{"formula": "RhCl2(ads) on (Al,Rh)-terminated RhAl(110) with Al(CH3)(ads) already present at 6.9 nm⁻²", "case": "cell cross-section 1.01 nm^2", "xc": "RPBE//rev-vdW-DF2", "remark": "the same calculation in rev-vdW-DF2 missed its lab check on clean surfaces; an adsorbed state may be short-lived; only a state on top of the layer, and a chemisorbed one may have been missed", "formation energy (against Rh(s), HCl(g) and H2(g)) [eV]": 2.54}
{"formula": "amorphous In-Ga oxide (In:Ga = 2:1)", "case": "O atom (bonded to 4 In; 3.97 Å from the defect) at an O vacancy holding two H (charge 0; as two H on metals; the missing O was bonded to 4 In; nearest metals In at 2.2 Å, In at 2.2 Å, In at 2.3 Å, In at 2.4 Å and Ga at 3.7 Å)", "xc": "r²SCAN", "remark": "not checked against measurements; a learned potential made the glass; with the core hole its sign may differ", "initial-state O 1s binding-energy shift (relative to its element's mean in the defect-free film) [eV]": -0.43, "initial-state O 1s binding-energy shift (relative to the same atom without the defect) [eV]": -0.02}
{"formula": "Al3Ir", "sg": "P63/mmc, no. 194", "case": "isolated 0.46 nm thick (10-10) slab, thickness 4 atomic layers, two Al-terminated surfaces, T = 300 K, I ∥ [1-210]", "xc": "RPBE on rescaled r²SCAN geometries", "remark": "not checked against measurements; partly reconstructed from the ideal cut", "ballistic conductance per width [G₀/nm]": 3.52, "ballistic conductance per cross-sectional area [×10¹⁵ S/m²]": 0.583, "ratio to the bulk's ballistic conductance per area": 2.25, "ratio to the bulk's conductivity (at the same constant relaxation time)": 2.22}
{"formula": "bare α-quartz SiO2(0001), dangling bonds closed as Si–O–Si bridges", "case": "etch step (*O)2SiF2 + HF(g) + H2O(g) → (*O)SiF3 + *OH + H2O(g) (HF breaking the Si-O back bond, with H2O as the proton's relay; once the site has reacted with 2 HF), supercell cross-section 1.44 nm²", "xc": "transition-state theory on rev-vdW-DF2//r²SCAN+rVV10", "remark": "r2SCAN+rVV10 missed its lab check on barriers; the products lie above the transition state", "log10 of the rate constant of crossing the barrier in s⁻¹ (from the adsorbed state, 25 °C)": 5.4, "log10 of the rate constant of crossing the barrier in s⁻¹ (from the adsorbed state, 250 °C)": 7.3, "log10 of the rate constant of crossing the barrier in s⁻¹ (from the adsorbed state, 600 °C)": 8.3}
{"formula": "Hf(NMe2)4 adsorbed on β-Si3N4(0001) with 6.0 Si-H and 6.0 NH per nm²", "case": "0.67 intact molecules per nm²", "xc": "r²SCAN+rVV10", "remark": "not checked against measurements", "adsorption energy (negative if bound) [eV]": -0.84}
{"formula": "an O vacancy near the interface of HfO2/SiO2 on Si0.75Ge0.25(001) strained to Si", "case": "0.3 Å into the Si0.75Ge0.25 from interface 1, the upper (001) face of Si0.75Ge0.25 against SiO2, total charge 0, reaction: Si-Si + H2S → Si-SH + H-Si", "xc": "r²SCAN", "remark": "one path at one site in one model; an end point may not be fully relaxed; more than one step, with one saddle converged; the path dips below its end; not checked against measurements", "reverse barrier [eV]": 0.24}
{"formula": "bixbyite In2O3", "case": "Ca substituting for In (Ca_{In}), C2 site of the In sublattice, net charge +1, 1x10^20 defects per cm^3, ignoring scattering by free electrons and holes", "xc": "r²SCAN + T-matrix and Boltzmann transport", "remark": "this method missed its lab check on dopants that give free carriers", "lattice thermal conductivity at 300 K (with only the defect's mass change) [W/(m K)]": 13.0}
{"formula": "amorphous Ga-Zn oxide (Ga:Zn = 2:1)", "case": "O atom (bonded to 1 Ga and 2 Zn; 1.79 Å from the defect) at an O vacancy holding two H (charge +2; as one H on metal and a hydroxyl; the missing O was bonded to 2 Ga and 2 Zn; nearest metals Ga at 1.9 Å, Zn at 1.9 Å, Ga at 2.4 Å, Zn at 2.5 Å and Zn at 3.3 Å)", "xc": "r²SCAN", "remark": "such values missed their lab check; a learned potential made the glass", "quadrupole coupling C_Q of ¹⁷O [MHz]": 3.97, "field-gradient asymmetry η": 0.36}
{"formula": "ZrC", "sg": "Fm-3m, no. 225", "case": "Sb substituting for Zr (Sb_{Zr}), chemical potentials bounded by the elemental phases or spontaneous vacancy formation, competing compounds not considered", "xc": "RPBE on r²SCAN geometries", "remark": "not checked against measurements", "solution energy (Zr-rich, Sb from bulk Sb) [eV]": 5.46, "solution energy (C-rich, Sb from bulk Sb) [eV]": 4.58}
{"formula": "SiO2 on Si0.75Ge0.25(110) strained to Si", "case": "Si atom (bonded to 1 F at 1.58 Å and 3 O at 1.60 to 1.61 Å; bonded to the added F; 5.9 Å into the amorphous SiO2 from the interface) at an O dangling bond (backed by one Si) with F in place of the O (charge 0; 5.8 Å into the amorphous SiO2 from the interface) in a stack", "xc": "r²SCAN ΔSCF on HSE06 geometries", "remark": "atoms' shifts narrowly missed their lab check; one small model of the interface; the frozen core made Si's shifts 12% too large in test molecules", "core-level Si 2p binding-energy shift (relative to the same atom without the defect) [eV]": 0.50}
{"formula": "ScAl", "sg": "Pm-3m, no. 221", "case": "freestanding 0.78-nm-diameter nanowire oriented along the [110] direction, 12 atoms per unit cell, composition Al6Sc6", "xc": "r²SCAN", "remark": "magnetic here, unlike the bulk, perhaps spuriously", "largest atomic magnetic moment [μB]": 0.43, "lowest atomic magnetic moment (negative if opposed to the largest) [μB]": -0.06, "net sum of the atomic magnetic moments (per 12-atom cell) [μB]": 0.99}
{"formula": "near-interface oxygen vacancy in a-HfO2/a-Al2O3", "case": "at a depth of 4.1 Å in amorphous HfO2 from interface 1, 3-fold coordinated by Hf", "xc": "HSE", "remark": "one site in one model; this method missed its lab check", "isotropic Hf-177 hyperfine coupling of the atom with the most spin (charge state -1) [MHz]": 2.3}
{"formula": "monoclinic As2Se3", "case": "Be substituting for As (Be_{As}), 4e Wyckoff site, 3 Se neighbours, mean distance 2.42 Å", "xc": "r²SCAN+rVV10 with HSE06 band edges", "remark": "a charge may not be stable; this method missed its lab check on levels", "zero phonon line (electron capture at charge 0) [eV]": 1.58, "relaxation energy (electron capture at charge 0) [eV]": 0.30, "mean phonon energy (electron capture at charge 0) [meV]": 23, "classical barrier to nonradiative capture (electron capture at charge 0) [eV]": 1.40, "emission width at 300 K (electron capture at charge 0) [eV]": 0.30}
{"formula": "clean β-Ga2O3(010) surface", "case": "Si atom (in SiH3; bonded to 3 H, and to O of the surface) of reacted SiH4 (split into SiH3 (on O) and H (on Ga)), adsorption density 0.73 nm⁻²", "xc": "r²SCAN+rVV10", "remark": "the surface is metastable, as it has a lower form; other products may be lower", "shortest bond length Si-H [Å]": 1.48, "longest bond length Si-H [Å]": 1.49, "bond length Si-O (to the surface) [Å]": 1.67, "height above the adsorbate-free surface's top heavy atom [Å]": 1.5}
{"formula": "oxygen vacancy near the interface of (0001)-oriented GaN with Al2SiO5", "case": "3.0 Å into the amorphous Al2SiO5 from interface 1, the Ga face, (0001), of GaN against Al2SiO5, at a site bonded to 1 Al + 1 Si, Fermi level at the VBM of GaN, against O2 molecules", "xc": "r²SCAN", "remark": "one site in one model; includes a wider rearrangement of the stack; not converged with the cell's size; a lower structure may be missing; not checked against measurements", "formation energy (charge +2) [eV]": 2.37}
{"formula": "Al substituting for W at the coincidence interface of tetragonal WSi2(110) with Ta-terminated WC-type TaN(0001)", "case": "solute on the most compressed W site, one per 0.71 nm², 4:9 cell match, 0.2° rotation, TaN strain 3.1% and 2.3%", "xc": "r²SCAN", "remark": "not checked against measurements; an idealized interface, with no sites tried inside the TaN", "segregation energy from a substitutional site in bulk WSi2 (negative if bound) [eV]": -0.26}
{"formula": "aqueous cleavage of the Si-O bond of SiF-O at a corner of the cube Si8O12, whose other corners bear H (a cluster model of SiO2) by H3PO4", "case": "3 added explicit waters, c(etchant) = 1 mol/L, along the associative path", "xc": "ωB97M-V/SMD//B3LYP-D4", "remark": "this method missed its lab check", "gas-phase electronic part of the Gibbs energy barrier at 25 °C [kJ/mol]": -30.7, "continuum solvation part of the Gibbs energy barrier at 25 °C [kJ/mol]": 45.5, "zero-point part of the Gibbs energy barrier at 25 °C [kJ/mol]": -2.6, "thermal enthalpy part of the Gibbs energy barrier at 25 °C [kJ/mol]": -4.2}
{"formula": "galena (PbS)", "sg": "Fm-3m", "case": "Bi on S's site", "xc": "r²SCAN+rVV10 with HSE06 band edges + a hydrogenic model with r²SCAN's band mass", "remark": "spin-orbit coupling matters here, and is left out; this method missed its lab check", "transition level above valence band (0/-1) [eV]": 0.00, "transition level below conduction band (0/-1) [eV]": 0.80}
{"formula": "hydroxylated h-La2O3(0001) (10.0 OH nm⁻²)", "case": "band of the bend of OH bonded to three La (the highest in wavenumber of 3 such; one mode per cell) at the reacting site before the step O-HfCl3* + H2O → O-HfCl2(OH)* + HCl (earlier: HfCl4 binds at O-H and loses Cl as HCl), supercell cross-section 1.2 nm²", "xc": "GGA-PBEsol", "remark": "such values missed their lab check in r2SCAN+rVV10; one of several forms of this termination", "harmonic wavenumber [cm-1]": 718}
{"formula": "cubic ZnS (F-43m) containing 8.0×10²⁰ cm⁻³ substitutional Br on S sites (3.12% site fraction)", "case": "periodically repeated neutral dopants, lattice constants fixed at the undoped r2SCAN values, no SOC", "xc": "r²SCAN", "remark": "not checked against measurements; the Fermi level is uncertain; the sampled k-points may miss some valleys", "Fermi level above the conduction band edge [eV]": 1.002}
{"formula": "surface reaction C2H6* → C2H5* + H* over θ-CuAl2(101) (Al/Cu termination)", "xc": "RPBE//rev-vdW-DF2", "energy of the transition state relative to the gas-phase reactant [eV]": 1.92}
{"formula": "gaseous GaCl3(C2H4)", "case": "name: trichloro(ethylene)gallium", "xc": "G0W0@ωB97X-D3(BJ)//ωB97X-D3(BJ)", "remark": "not checked against measurements", "binding energy of occupied level 14 (counted from the highest, with levels of like energy grouped) [eV]": 27.8}
{"formula": "fluorinated (001) surface of monoclinic HfO2 with a bridging F coverage of 7.6 nm⁻²", "case": "surface Hf atom (bonded to 4 O and 2 F, and to O of the adsorbate; 1.0 Å below the adsorbate-free surface's top heavy atom) beside intact adsorbed EtOH, adsorption density 0.95 nm⁻²", "xc": "HSE06 ΔSCF on r²SCAN+rVV10 geometries", "remark": "its lab check passed, but had no case like this; one of several forms of this termination; the surface is metastable, as it has a lower form; its calibration, in a metal, may not carry over; less sure for a transition metal in a compound", "core-level Hf 4f7/2 binding energy (from the vacuum level of the adsorbate-free surface, calibrated to one measured line) [eV]": 22.72}
{"formula": "a-GaZnO (Ga:Zn = 5:1)", "case": "O atom (bonded to 3 Ga at 1.80 to 2.25 Å), no defects, quench #6", "xc": "r²SCAN", "remark": "such values missed their lab check; a learned potential made the glass", "quadrupole coupling C_Q of ¹⁷O [MHz]": 4.95, "field-gradient asymmetry η": 0.46}